formula; method; remark; dissociation energy at 0 K [eV]
the gas-phase dissociation LaPhCl2⁺ (rearranged) → LaPhCl⁺ + Cl; ωB97M-V//ωB97X-D3(BJ); not checked against measurements; 3.15
gas-phase dissociation Sb(NHMe)3⁻ → Sb(NHMe)2 + NHMe⁻; ωB97M-V//ωB97X-D3(BJ); "not checked against measurements; the ion is at best metastable"; 1.82
gas-phase dissociation SnCl3(NMe2)⁺ → SnCl3 + NMe2⁺ (rearranged); ωB97M-V//ωB97X-D3(BJ); not checked against measurements; -0.04
gas-phase dissociation Mg(SiMe3)Cl⁻ → Mg(SiMe3)⁻ + Cl; ωB97M-V//ωB97X-D3(BJ); not checked against measurements; 4.52
the gas-phase dissociation S(NHMe)(NEtMe)⁺ → S(NHMe)⁺ + NEtMe; ωB97M-V//ωB97X-D3(BJ); not checked against measurements; 2.98
gas-phase dissociation BMe3(SMe2)⁻ (in loosely held pieces) → BMe2(SMe2) + CH3⁻; ωB97M-V//ωB97X-D3(BJ); "not checked against measurements; the ion is at best metastable; a dipole-bound anion wouldn't show in this basis"; 3.66
gas-phase dissociation LaCl2(NEt2)⁺ → LaCl2 + NEt2⁺ (rearranged); ωB97M-V//ωB97X-D3(BJ); not checked against measurements; 1.51
gas-phase dissociation MnCp(CO)2(PH3)⁺ → MnCp(CO)2 + PH3⁺; ωB97M-V//ωB97X-D3(BJ); "not checked against measurements; the double hybrid and the other functionals disagree; a ground state's spin is unsure"; 4.56